Computed values

- B<sub>3</sub>In<sub>3</sub>N<sub>4</sub>P<sub>2</sub> [Amm2], under 15 GPa: SCAN+rVV10 calculated band gap 0.00 eV
- Pt<sub>3</sub>Zr<sub>5</sub> [P-4m2]: r²SCAN volume 19.1 Å³/atom
- Lu<sub>3</sub>O [P6<sub>3</sub>/mcm]: r²SCAN lattice constant a 5.978 Å, lattice constant c 5.552 Å, density 10.46 g/cm³, mean distance to the nearest neighbour 2.362 Å, shortest distance from Lu to its first shell of neighbours 2.362 Å, longest distance from Lu to its first shell of neighbours 2.362 Å
- C8H10P2 [P21/c], at 1 GPa: HSE06+BSE binding energy of the lowest direct exciton 1.869 eV
- B<sub>4</sub>NbV<sub>2</sub> [Immm]: PBEsol volume 9.0 Å³/atom
- Ru<sub>8</sub>Ta [I4/mmm]: PET-OMat-S (machine-learned potential) volume 14.3 Å³/atom
- Se<sub>2</sub>Ta [R-3m]: RPA@r2SCAN (remark: doubtful: it includes the strain energy of another functional's geometry) formation energy -0.86 eV/atom
- CuRu<sub>4</sub> [Immm]: r²SCAN volume 13.3 Å³/atom
- LiMgAl4 [F-43m]: MACE-MPA-0 (machine-learned potential) formation energy -0.03 eV/atom
- LaNbP2 [R-3m]: PBEsol+DMFT largest lasting moment of a d shell in the paramagnet 0.112 μB, largest instantaneous moment of a d shell 1.745 μB, mass enhancement of the quasiparticles 1.104
- AgS<sub>4</sub>SnTi [Imma], -2% [001] uniaxial strain: PBEsol+DMFT largest lasting moment of a d shell in the paramagnet 0.237 μB, largest instantaneous moment of a d shell 1.486 μB, mass enhancement of the quasiparticles 1.195
- MgO<sub>6</sub>TaV [Cm]: HSE06 formation energy -2.72 eV/atom
- Mg3SiS2F6 [P-3m1]: SevenNet-l3i5+D3(BJ) (machine-learned potential) elastic constant C44 20.24 GPa, Poisson's ratio (Hill average) 0.335
- Hf<sub>2</sub>S<sub>2</sub>SeTe [Pm], 40% unlike-species pairs, Pm ordering: rVV10 (remark: doubtful: a label or description may not fit the structure that was computed) energy relative to the Pm order with 60% unlike pairs -7.429 meV/atom
- LiCaLuF6 [P3]: PBEsol (remark: doubtful: the differences between the cells may be largely numerical noise or rounding) mean electron effective mass 0.55 m_e
- S<sub>2</sub>Se<sub>2</sub>TaV [R3m], cell parameters taken from TaMoS<sub>2</sub>Se<sub>2</sub>: optB88-vdW density of states within about 0.2 eV of the Fermi level 0.649 states/eV per atom, spin polarisation near the Fermi level -24.75 %, largest spin moment on one atom 0.912 μB